r²SCAN gives Zn2InNi2Ca in P-3m1 (on the lattice of CaNi2AgZn2) an average DOS within approximately ±0.2 eV of the Fermi level of 0.377 states/eV per atom. LDA predicts that WLuMgCaO6 in Cm has an average DOS within approximately ±0.2 eV of the Fermi level of 0.492 states/eV per atom. optB86b-vdW predicts that YMo2B6 in P6/mmm (on the lattice of YNb2B6) has an average DOS within approximately ±0.2 eV of the Fermi level of 0.519 states/eV per atom. vdW-DF-cx gives YIr4In in F-43m (on the lattice of YNi4In) an average DOS within approximately ±0.2 eV of the Fermi level of 0.743 states/eV per atom. LDA gives GaNiTi in P-62m (+0.5% biaxial strain in the (10-10) plane) an average DOS within approximately ±0.2 eV of the Fermi level of 0.660 states/eV per atom. PBEsol gives CuAl in P6/mmm (+2.4% uniaxial strain along [1-100]) an average DOS within approximately ±0.2 eV of the Fermi level of 0.303 states/eV per atom and a uniaxial stress σ (positive in tension) of 3.080 GPa. HISS gives Ni5Mn in Cmmm (on the lattice of TaNi5) an average DOS within approximately ±0.2 eV of the Fermi level of 0.278 states/eV per atom, a spin polarization ratio near the Fermi energy of -26.56 % and a largest atomic spin magnetic moment of 4.111 μB. r²SCAN gives CaLaCdCu in F-43m an average DOS within approximately ±0.2 eV of the Fermi level of 0.732 states/eV per atom, a mean carrier speed at the Fermi energy of 4.113 10⁵ m/s, a G_VRH of 20.36 GPa, an aggregate Young's modulus Y (VRH) of 53.27 GPa, a C11 of 69.53 GPa and a C12 of 34.79 GPa. r²SCAN gives D022 NbAl3 in I4/mmm (-2.4% biaxial strain in the (110) plane) an average DOS within approximately ±0.2 eV of the Fermi level of 0.140 states/eV per atom, an E(ε) − E(0) of 21.17 meV atom⁻¹ and an average of the two in-plane principal stresses (tension taken as positive) of -9.433 GPa. optB86b-vdW predicts that RuHf2 in P4/mmm has an average DOS within approximately ±0.2 eV of the Fermi level of 0.702 states/eV per atom. HISS gives Ti2Se in P63/mmc (on the lattice of Ti2S) an average DOS within approximately ±0.2 eV of the Fermi level of 0.340 states/eV per atom. rSCAN predicts that CaAlAg4 in F-43m has an average DOS within approximately ±0.2 eV of the Fermi level of 0.421 states/eV per atom. PBEsol predicts that Ta2Cu2Si2AsP in P4mm (on the lattice of Zr2Cu2Si2AsP) has an average DOS within approximately ±0.2 eV of the Fermi level of 0.411 states/eV per atom. LDA+SOC predicts that La2C in P-3m1 (on the lattice of Y2C) has an average DOS within approximately ±0.2 eV of the Fermi level of 0.647 states/eV per atom and a mean carrier speed at the Fermi energy of 3.089 10⁵ m/s. PBEsol predicts that LiSe8 in P-1 has an average DOS within approximately ±0.2 eV of the Fermi level of 0.235 states/eV per atom. TM predicts that MgCuP in P-62m has an average DOS within approximately ±0.2 eV of the Fermi level of 0.034 states/eV per atom. r²SCAN predicts that GaCo7 in Fm-3m has an average DOS within approximately ±0.2 eV of the Fermi level of 0.752 states/eV per atom, a spin polarization ratio near the Fermi energy of -66.94 % and a largest atomic spin magnetic moment of 1.917 μB. HSE06 predicts that AuPd2V in P4/mmm (+1.5% uniaxial strain along [100]) has an average DOS within approximately ±0.2 eV of the Fermi level of 0.678 states/eV per atom, a mean carrier speed at the Fermi energy of 4.636 10⁵ m/s, an E(ε) − E(0) of 0.820 meV atom⁻¹ and a uniaxial stress σ (positive in tension) of 1.977 GPa. optPBE-vdW gives MnCr3Hf2 in R-3m an average DOS within approximately ±0.2 eV of the Fermi level of 0.734 states/eV per atom. optB88-vdW gives α-Ti in P6_3/mmc (+4.5% shear strain between [11-20] and [1-100]) an average DOS within approximately ±0.2 eV of the Fermi level of 1.226 states/eV per atom, a mean carrier speed at the Fermi energy of 2.582 10⁵ m/s, an E(ε) − E(0) of 5.558 meV atom⁻¹ and a shear stress of 2.021 GPa. LDA gives NbW2 in Cmmm (on the lattice of W2Mo) an average DOS within approximately ±0.2 eV of the Fermi level of 0.432 states/eV per atom. LDA predicts that PtZrS3Te in P3m1 (+1% biaxial strain in the (0001) plane) has an average DOS within approximately ±0.2 eV of the Fermi level of 0.238 states/eV per atom, an E(ε) − E(0) of 1.759 meV atom⁻¹ and an average of the two in-plane principal stresses (tension taken as positive) of 1.463 GPa. PBEsol+SOC gives Pb3SnCGe3 in P3m1 an average DOS within approximately ±0.2 eV of the Fermi level of 0.249 states/eV per atom. r²SCAN gives AlGaNP in P222_1 (remark: doubtful: the average over energy may be far from the value at the Fermi level itself, and can even change the other way) an average DOS within approximately ±0.2 eV of the Fermi level of 0.046 states/eV per atom.